First-principles data

transition-state theory on r2SCAN+rVV10 (no better than guessing on published processes) gives the initial uptake of HfCl4 after the inhibitor bis(dimethylamino)dimethylsilane (100 Pa; a full layer wherever it stays) on pair of bare W(110) and, as its reference, amorphous SiO₂ with 4.1 OH/nm² (p_precursor = 10 Pa) (remark: this method missed its lab check on sticking probabilities; first steps on ideal surfaces, not a film's selectivity; one patch of a glass that a learned potential made; the slab has a lower form; this approach missed its lab check on selectivity; uptake on SiO2 is rough; uptake on W(110) is rough) a base-10 logarithm of the uptake rate on W(110) relative to SiO₂ at 150 °C of -3.5.